| crystal | symmetry | case | theory | lowest optical phonon at the zone centre (negative if imaginary) [cm⁻¹] |
|---|---|---|---|---|
| ordered AlP0.25Sb0.75 | No. 115 | - | PBEsol | 54.37 |
| ordered In0.5Al0.5As0.5Sb0.5 | No. 25 | - | PET-OMat-S (machine-learned potential) | 58.51 |
| BiSbSe3 | - | atomically thin sheet, isotropic in-plane strain of +0.75% | PET-OMAD-S+D3(BJ) (machine-learned potential) | 46.17 |
| InBr | No. 63 | -2% axial strain in the [100] direction | rev-vdW-DF2 | 26.41 |